Computed values

Formula, Space group, Case, Theory, Result
Hf₃NSc, Pmn2₁, dilute-limit Ag incorporation, r²SCAN, enthalpy of solution of Ag 1.11 eV; enthalpy of solution of Ag at saturation 1.71 eV; Ag impurity relaxation volume Ω_rel -4.4 Å^3
ordered CuIn₀.₅Al₀.₅Te₂, I-4, -, r2SCAN+rVV10, atomic volume 28.4 Å³ per atom
CoZn₃, I4/mmm, "double counting: fixed, kelvin: 600", "r2SCAN+DMFT at 600 K with a fixed double counting, paramagnetic", paramagnetic DMFT band gap 0.0 eV
Pb₂SSb₂Te₄, P-3m1, -, "the study of doping limits (r2SCAN+rVV10, against HSE06's band edges)", CBM energy minus n-type Fermi-level pinning energy 0.372 eV; p-type doping limit above the VBM -0.18 eV
CaIn₂P₂, P6₃/mmc, -, HSE06, calculated Eg (direct) 1.26 eV; calculated electronic band gap Eg with SOC included 1.12 eV
Ga₂GeO₅, Pnnm, -, G0W0@r2SCAN, bandgap calculated with G0W0 5.40 eV
Al₂Ca₃O₆, I4/mmm, site: Ca1, "an estimate of Ce³⁺'s light (r2SCAN+U ΔSCF and a learned potential's force constants, scaled to measurement)", "estimated Eem (Ce³⁺, 5d→4f) 1.51 eV"
B₂CaRh₃(10-10) surface, P6/mmm, -, r²SCAN, surface energy per unit area 1.92 J/m²